Relaxed structures from a DFT study of As on Ga's site at the Ga core of the perfect 60° dislocation in GaP (F-43m)

They can include metastable forms and reference structures, such as a clean host or a free molecule. Learned potentials proposed many of the starting structures, and made any amorphous part.

The defect in the dipole's cell (AsGa287P288), relaxed in r2SCAN:
576
Lattice="18.2202 -18.9769 -0.8794 21.7806 18.9769 0.4988 0 0 15.4207" pbc="T T T"
P 23.937 -0.377 -0.153
Ga 26.074 0.582 -0.206
P 22.135 -3.546 0.018
Ga 17.621 -2.764 -0.005
Ga 24.354 -2.736 0.038
P 20.071 -6.711 0.15
Ga 22.289 -5.92 0.136
P 15.47 -3.602 0.072
P 19.855 -16.206 0.185
Ga 15.518 -15.403 0.229
Ga 22.145 -15.41 0.188
P 22.299 -13.037 0.217
Ga 24.573 -12.279 0.239
Ga 17.871 -12.238 0.238
P 17.908 -9.878 0.242
P 24.62 -9.882 0.22
Ga 20.124 -9.079 0.205
P 26.875 -6.655 0.208
Ga 15.632 -5.949 0.203
P 29.159 -3.299 0.203
P 15.656 -13.046 0.291
Ga 26.875 -9.078 0.265
Ga 29.127 -5.762 0.278
P 10.659 -0.654 0.266
Ga 13.516 -9.118 0.351
P 13.465 -6.789 0.357
Ga 11.183 -2.923 0.386
P 11.318 -9.902 0.469
Ga 31.599 -2.625 0.467
Ga 9.103 -6.125 0.583
P 38.889 -0.415 0.628
P 32.341 -0.309 0.605
Ga 34.617 0.438 0.616
P 6.88 -6.776 0.687
P 9.093 -3.838 0.705
Ga 4.977 -2.746 0.838
P 35.08 2.773 0.777
Ga 30.769 3.775 0.869
Ga 33.091 6.759 0.9
P 5.517 -0.428 1.032
Ga 7.868 0.299 1.044
Ga 1.174 0.427 1.006
P 28.737 2.718 0.99
P 30.868 6.083 0.988
P 8.489 2.631 1.108
Ga 28.662 9.889 1.113
Ga 10.913 3.316 1.237
P 10.881 5.77 1.219
Ga 26.496 6.823 1.191
P 13.131 9.078 1.243
P 26.456 9.145 1.214
P 24.337 5.957 1.31
Ga 13.126 6.653 1.291
P 19.871 9.084 1.332
Ga 15.383 9.878 1.309
Ga 22.087 9.89 1.304
P 15.439 12.274 1.314
P 22.14 12.252 1.331
Ga 24.358 13.068 1.292
P 15.627 2.728 1.422
Ga 24.479 3.603 1.377
P 17.695 5.917 1.367
Ga 19.912 6.715 1.361
Ga 17.711 13.039 1.352
P 17.903 15.412 1.409
P 24.527 15.425 1.369
Ga 20.193 16.218 1.415
P 13.867 -0.509 1.505
P 22.325 2.759 1.471
Ga 17.842 3.545 1.452
Ga 16.018 0.371 1.606
P 20.536 -0.417 1.699
Ga 22.704 0.413 1.693
P 27.244 -0.338 1.786
P 18.761 -3.567 1.944
Ga 20.949 -2.766 1.915
P 25.555 -3.542 2.005
Ga 14.346 -2.808 1.98
P 16.541 -16.223 2.149
Ga 18.79 -15.4 2.12
Ga 21.192 -12.245 2.144
P 21.237 -9.876 2.135
Ga 23.477 -9.098 2.137
P 16.745 -6.734 2.13
P 23.436 -6.719 2.08
Ga 18.935 -5.926 2.069
Ga 25.671 -5.92 2.114
Ga 27.808 -2.695 2.072
P 18.951 -13.037 2.16
Ga 14.599 -12.224 2.228
P 27.993 -9.927 2.21
Ga 16.809 -9.085 2.174
P 30.251 -6.635 2.236
P 14.612 -9.889 2.264
Ga 12.367 -6.028 2.3
P 12.254 -3.71 2.29
Ga 10.218 -9.158 2.417
Ga 32.533 -5.886 2.356
P 32.685 -3.488 2.402
P 10.197 -6.853 2.482
Ga 35.037 -2.751 2.461
Ga 31.493 0.812 2.458
Ga 5.839 -5.964 2.639
P 35.567 -0.412 2.565
Ga 37.865 0.414 2.567
P 5.927 -3.627 2.741
Ga 8.14 -2.968 2.673
As 29.384 -0.303 2.705
Ga 34.104 3.673 2.705
P 31.882 3.046 2.778
P 34.174 5.993 2.808
P 2.204 -0.397 2.926
Ga 27.727 3.66 2.895
Ga 29.783 6.826 2.934
P 8.762 -0.703 2.996
Ga 4.499 0.413 2.958
P 5.011 2.751 2.993
Ga 7.365 3.473 3.03
P 29.767 9.137 3.013
P 7.464 5.869 3.053
P 27.614 6 3.062
Ga 9.75 6.619 3.127
P 12.174 2.61 3.204
P 14.304 5.883 3.241
Ga 23.229 6.742 3.236
P 16.515 9.081 3.244
P 23.181 9.098 3.224
Ga 12.005 9.913 3.151
Ga 25.376 9.916 3.157
P 25.408 12.257 3.205
Ga 12.622 0.24 3.323
P 25.608 2.785 3.3
Ga 14.412 3.493 3.309
P 21.038 5.926 3.294
Ga 16.541 6.696 3.281
Ga 18.755 9.87 3.259
P 18.816 12.243 3.274
Ga 21.058 13.045 3.268
P 21.252 15.41 3.331
Ga 23.503 16.241 3.312
P 19.006 2.752 3.405
Ga 21.194 3.563 3.38
P 17.201 -0.423 3.582
Ga 19.376 0.398 3.588
Ga 25.95 0.438 3.599
P 23.828 -0.435 3.671
Ga 17.62 -2.764 3.85
P 15.47 -3.602 3.927
P 22.113 -3.573 3.876
Ga 24.33 -2.778 3.888
P 19.852 -16.207 4.04
Ga 22.143 -15.413 4.043
P 20.06 -6.723 4.006
Ga 22.277 -5.94 3.992
Ga 15.506 -15.399 4.084
P 15.647 -13.045 4.146
P 22.294 -13.042 4.072
Ga 24.567 -12.288 4.095
Ga 17.866 -12.242 4.093
P 17.901 -9.883 4.098
P 24.609 -9.896 4.076
Ga 20.118 -9.088 4.06
Ga 26.862 -9.101 4.121
P 26.855 -6.692 4.066
Ga 15.633 -5.948 4.058
P 29.122 -3.428 4.066
P 10.66 -0.658 4.121
Ga 13.522 -9.111 4.206
P 13.467 -6.785 4.212
Ga 29.107 -5.837 4.162
Ga 11.182 -2.927 4.24
P 11.324 -9.886 4.325
Ga 31.52 -2.682 4.306
Ga 9.101 -6.132 4.436
P 6.879 -6.788 4.539
P 38.889 -0.417 4.482
P 32.177 -0.301 4.459
Ga 34.582 0.464 4.497
P 9.092 -3.844 4.559
P 35.047 2.79 4.632
Ga 4.978 -2.747 4.693
Ga 28.823 0.818 4.723
Ga 30.91 3.828 4.751
Ga 33.114 6.781 4.756
P 5.519 -0.429 4.887
Ga 7.869 0.299 4.899
Ga 1.174 0.426 4.859
P 30.888 6.12 4.851
P 8.49 2.63 4.964
P 28.749 3.066 4.958
Ga 26.513 6.766 5.011
Ga 28.662 9.875 4.962
Ga 10.914 3.315 5.093
P 10.88 5.769 5.075
Ga 13.126 6.651 5.147
P 13.129 9.074 5.099
P 26.466 9.102 5.052
Ga 24.357 13.068 5.146
Ga 24.482 3.593 5.204
P 17.694 5.916 5.222
P 24.34 5.944 5.154
Ga 19.911 6.714 5.216
P 19.87 9.082 5.186
Ga 15.381 9.873 5.163
Ga 22.086 9.888 5.158
P 15.44 12.27 5.164
P 22.141 12.25 5.186
Ga 17.711 13.036 5.204
P 24.528 15.425 5.225
P 15.626 2.727 5.277
P 22.328 2.751 5.319
Ga 17.841 3.544 5.307
P 17.903 15.409 5.258
Ga 20.194 16.216 5.267
P 13.867 -0.509 5.36
Ga 16.018 0.37 5.462
P 20.531 -0.421 5.56
Ga 22.7 0.405 5.562
P 27.152 -0.377 5.665
P 18.756 -3.57 5.801
Ga 14.347 -2.808 5.836
Ga 20.944 -2.77 5.773
P 23.437 -6.716 5.937
Ga 18.933 -5.929 5.926
P 25.562 -3.532 5.863
Ga 27.82 -2.701 5.904
P 16.532 -16.223 6
Ga 18.786 -15.4 5.973
P 18.948 -13.038 6.015
Ga 21.191 -12.246 6
P 21.236 -9.876 5.991
Ga 16.808 -9.086 6.031
Ga 23.477 -9.097 5.994
P 16.742 -6.736 5.987
Ga 25.673 -5.915 5.968
Ga 14.602 -12.224 6.089
P 14.611 -9.889 6.122
P 27.993 -9.932 6.067
P 30.264 -6.661 6.101
P 12.254 -3.708 6.146
Ga 12.368 -6.027 6.157
Ga 32.541 -5.895 6.207
P 32.683 -3.494 6.235
Ga 10.222 -9.154 6.277
P 10.198 -6.85 6.338
Ga 35.036 -2.756 6.306
P 35.553 -0.413 6.418
Ga 37.86 0.413 6.413
Ga 5.84 -5.968 6.489
Ga 8.142 -2.97 6.526
Ga 31.778 0.773 6.46
P 5.929 -3.63 6.594
Ga 34.119 3.682 6.591
P 31.88 3.04 6.695
P 34.172 6 6.672
P 2.205 -0.396 6.779
Ga 4.5 0.413 6.811
P 5.011 2.751 6.847
Ga 29.792 6.836 6.811
P 8.764 -0.703 6.851
Ga 7.365 3.472 6.886
Ga 27.649 3.734 6.934
P 7.463 5.867 6.909
P 27.606 6.052 6.945
P 29.769 9.144 6.871
Ga 9.749 6.616 6.984
Ga 12.009 9.894 7.018
Ga 25.382 9.899 6.995
P 12.175 2.61 7.06
P 14.304 5.883 7.098
P 21.041 5.923 7.146
Ga 16.541 6.695 7.137
Ga 23.233 6.735 7.087
P 16.515 9.08 7.099
P 23.184 9.091 7.074
Ga 18.754 9.869 7.113
P 18.817 12.242 7.127
P 25.412 12.245 7.051
Ga 21.058 13.045 7.121
Ga 12.624 0.241 7.179
P 25.565 2.806 7.162
Ga 14.412 3.493 7.165
Ga 21.198 3.562 7.231
P 21.252 15.409 7.183
Ga 23.503 16.243 7.165
P 19.009 2.751 7.259
P 17.199 -0.424 7.439
Ga 19.373 0.397 7.447
P 23.865 -0.409 7.529
Ga 25.995 0.499 7.497
P 22.12 -3.563 7.73
Ga 17.619 -2.764 7.707
Ga 24.335 -2.756 7.744
Ga 22.281 -5.932 7.848
P 15.469 -3.601 7.783
P 19.852 -16.206 7.892
Ga 15.509 -15.403 7.943
Ga 22.144 -15.41 7.896
P 22.297 -13.038 7.927
Ga 24.571 -12.281 7.95
P 24.617 -9.885 7.932
Ga 20.12 -9.085 7.916
P 20.064 -6.719 7.862
P 26.872 -6.663 7.919
Ga 15.634 -5.947 7.914
P 29.147 -3.324 7.91
P 15.649 -13.047 8.004
Ga 17.867 -12.242 7.95
P 17.903 -9.882 7.954
Ga 26.873 -9.085 7.975
Ga 29.125 -5.786 7.987
P 10.661 -0.656 7.977
Ga 13.524 -9.11 8.065
P 13.467 -6.784 8.069
Ga 11.183 -2.925 8.096
P 11.326 -9.884 8.184
Ga 31.58 -2.672 8.159
Ga 9.102 -6.127 8.293
P 38.888 -0.417 8.329
P 6.88 -6.781 8.394
P 9.093 -3.84 8.415
P 32.199 -0.323 8.403
Ga 34.58 0.449 8.369
Ga 4.979 -2.747 8.545
P 35.056 2.779 8.5
Ga 33.117 6.783 8.628
P 5.521 -0.429 8.739
Ga 1.174 0.427 8.709
Ga 30.885 3.831 8.702
P 30.893 6.122 8.718
Ga 7.871 0.299 8.753
P 8.491 2.63 8.819
P 28.749 2.999 8.836
Ga 28.663 9.884 8.821
Ga 10.914 3.315 8.949
P 10.881 5.768 8.932
Ga 26.499 6.805 8.89
P 26.46 9.131 8.913
P 24.336 5.954 9.016
Ga 13.128 6.647 9.007
P 13.134 9.069 8.963
P 19.872 9.082 9.039
Ga 15.384 9.873 9.019
Ga 22.088 9.888 9.008
P 15.444 12.271 9.019
P 22.141 12.25 9.037
Ga 24.359 13.066 8.992
P 15.629 2.728 9.133
Ga 24.466 3.605 9.088
P 17.696 5.916 9.077
Ga 19.913 6.713 9.069
Ga 17.714 13.036 9.057
P 17.903 15.409 9.107
P 24.53 15.423 9.075
Ga 20.195 16.216 9.118
P 13.87 -0.507 9.217
P 22.319 2.754 9.179
Ga 17.844 3.544 9.162
Ga 16.021 0.372 9.321
P 20.537 -0.418 9.416
Ga 22.707 0.408 9.413
P 27.167 -0.336 9.469
Ga 20.948 -2.766 9.629
P 18.76 -3.567 9.656
P 25.574 -3.511 9.713
Ga 14.348 -2.805 9.692
Ga 29.062 0.885 9.728
Ga 18.791 -15.399 9.827
P 21.241 -9.87 9.846
Ga 23.483 -9.088 9.849
P 16.745 -6.734 9.842
P 23.446 -6.706 9.791
Ga 18.935 -5.926 9.781
Ga 25.683 -5.897 9.822
Ga 27.828 -2.657 9.775
P 16.542 -16.224 9.856
P 18.952 -13.036 9.87
Ga 14.6 -12.227 9.948
Ga 21.194 -12.241 9.855
P 27.995 -9.921 9.922
Ga 16.81 -9.085 9.887
P 30.261 -6.623 9.945
P 14.614 -9.89 9.978
Ga 12.37 -6.023 10.013
P 12.256 -3.705 10.003
Ga 10.224 -9.148 10.135
Ga 32.547 -5.887 10.062
P 32.698 -3.493 10.1
P 10.199 -6.845 10.194
Ga 35.048 -2.756 10.161
Ga 5.84 -5.961 10.345
P 35.574 -0.418 10.274
Ga 37.867 0.411 10.264
P 5.928 -3.625 10.449
Ga 8.141 -2.966 10.383
Ga 31.355 0.726 10.398
Ga 34.109 3.664 10.458
P 34.177 5.988 10.532
P 2.208 -0.398 10.629
P 31.911 2.984 10.568
P 8.762 -0.701 10.707
Ga 4.502 0.413 10.664
P 5.012 2.752 10.701
Ga 7.366 3.474 10.74
Ga 29.797 6.849 10.675
P 29.77 9.156 10.728
Ga 27.657 3.768 10.794
P 7.465 5.872 10.764
P 27.605 6.08 10.805
Ga 9.751 6.622 10.839
P 12.176 2.611 10.915
Ga 23.225 6.75 10.943
P 23.18 9.103 10.929
Ga 12.006 9.917 10.866
Ga 25.373 9.923 10.853
P 25.407 12.262 10.907
Ga 12.623 0.242 11.034
P 25.577 2.812 11.021
Ga 14.414 3.493 11.022
P 14.307 5.882 10.955
P 21.038 5.926 11.003
Ga 16.544 6.697 10.992
P 16.517 9.082 10.955
Ga 18.757 9.87 10.968
P 18.819 12.243 10.981
Ga 21.061 13.044 10.975
P 21.253 15.409 11.035
Ga 23.505 16.24 11.018
P 19.009 2.753 11.117
Ga 21.196 3.563 11.093
P 17.209 -0.42 11.297
Ga 19.386 0.4 11.308
P 23.872 -0.405 11.386
Ga 26.004 0.494 11.362
P 15.472 -3.598 11.638
P 22.127 -3.557 11.585
Ga 17.623 -2.761 11.562
Ga 24.344 -2.749 11.602
P 19.857 -16.205 11.747
P 20.068 -6.715 11.717
Ga 22.286 -5.926 11.703
Ga 15.514 -15.408 11.799
Ga 22.147 -15.409 11.751
P 22.3 -13.036 11.782
Ga 24.574 -12.276 11.805
Ga 17.869 -12.241 11.805
P 17.906 -9.88 11.809
P 24.621 -9.878 11.787
Ga 20.123 -9.081 11.772
Ga 26.876 -9.073 11.831
P 26.878 -6.647 11.774
Ga 15.636 -5.945 11.769
Ga 29.129 -5.756 11.842
P 29.163 -3.288 11.77
P 10.659 -0.654 11.832
P 15.653 -13.05 11.86
Ga 13.525 -9.108 11.919
P 13.47 -6.782 11.924
P 11.329 -9.883 12.039
Ga 11.183 -2.922 11.952
Ga 31.613 -2.633 12.029
Ga 9.103 -6.124 12.148
P 6.88 -6.772 12.249
P 38.903 -0.418 12.179
P 32.273 -0.315 12.235
Ga 34.572 0.432 12.216
P 9.093 -3.837 12.271
Ga 4.977 -2.746 12.403
P 35.075 2.765 12.354
Ga 30.892 3.827 12.523
Ga 33.115 6.783 12.479
P 5.517 -0.427 12.596
Ga 7.868 0.3 12.609
Ga 1.182 0.426 12.561
P 30.893 6.124 12.576
P 8.49 2.632 12.674
P 28.736 3.045 12.714
Ga 26.487 6.831 12.742
Ga 28.661 9.893 12.676
Ga 10.914 3.317 12.803
P 10.882 5.772 12.786
P 13.132 9.081 12.812
P 26.454 9.152 12.765
Ga 24.472 3.625 12.94
P 17.696 5.918 12.934
P 24.331 5.97 12.865
Ga 13.127 6.655 12.859
Ga 19.913 6.716 12.927
P 19.871 9.085 12.897
Ga 15.385 9.878 12.874
Ga 22.087 9.891 12.868
P 15.444 12.274 12.876
P 22.14 12.253 12.896
Ga 17.716 13.037 12.912
Ga 24.357 13.07 12.855
P 24.527 15.426 12.934
P 15.629 2.729 12.989
P 22.329 2.759 13.036
Ga 17.844 3.546 13.019
P 17.909 15.408 12.964
Ga 20.199 16.216 12.973
P 13.869 -0.506 13.07
Ga 16.019 0.372 13.173
P 20.561 -0.409 13.278
P 27.198 -0.302 13.337
Ga 22.74 0.417 13.287
P 18.765 -3.563 13.51
Ga 14.349 -2.804 13.547
Ga 20.954 -2.759 13.485
P 23.451 -6.699 13.646
Ga 18.938 -5.922 13.635
P 25.584 -3.498 13.57
Ga 27.835 -2.627 13.635
P 16.552 -16.224 13.712
Ga 18.796 -15.398 13.683
P 18.956 -13.035 13.725
Ga 21.197 -12.239 13.71
P 21.244 -9.867 13.701
Ga 16.81 -9.083 13.741
Ga 23.485 -9.083 13.704
P 16.747 -6.732 13.697
Ga 25.687 -5.886 13.679
Ga 29.069 0.957 13.694
Ga 14.601 -12.225 13.8
P 14.615 -9.889 13.832
P 27.996 -9.919 13.775
P 30.261 -6.617 13.797
Ga 12.372 -6.02 13.867
Ga 32.548 -5.88 13.92
P 12.256 -3.703 13.858
Ga 10.227 -9.142 13.988
P 10.202 -6.84 14.049
P 32.706 -3.49 13.966
Ga 35.056 -2.751 14.02
P 35.615 -0.42 14.112
Ga 37.886 0.41 14.115
Ga 5.839 -5.962 14.203
Ga 8.14 -2.966 14.238
Ga 31.392 0.71 14.185
P 5.927 -3.625 14.306
Ga 34.11 3.665 14.294
P 31.923 2.979 14.394
P 34.18 5.987 14.381
P 2.202 -0.395 14.49
Ga 4.498 0.414 14.523
Ga 29.792 6.87 14.522
P 8.762 -0.701 14.562
P 5.011 2.753 14.558
Ga 7.365 3.475 14.596
P 7.465 5.873 14.619
P 29.774 9.173 14.581
Ga 27.701 3.846 14.702
P 27.593 6.141 14.654
Ga 9.751 6.624 14.693
Ga 12.006 9.922 14.719
Ga 25.375 9.917 14.718
P 12.175 2.611 14.769
P 14.305 5.885 14.807
Ga 16.542 6.699 14.847
Ga 23.23 6.744 14.806
P 16.516 9.084 14.81
P 23.181 9.099 14.789
Ga 18.756 9.872 14.825
P 18.816 12.246 14.841
P 25.408 12.258 14.767
Ga 21.058 13.047 14.834
Ga 12.623 0.242 14.888
P 25.599 2.877 14.863
Ga 14.412 3.494 14.875
Ga 21.199 3.565 14.947
P 21.039 5.927 14.859
P 21.25 15.412 14.896
Ga 23.502 16.243 14.878
P 19.01 2.753 14.971
P 17.201 -0.423 15.147
Ga 19.376 0.399 15.154
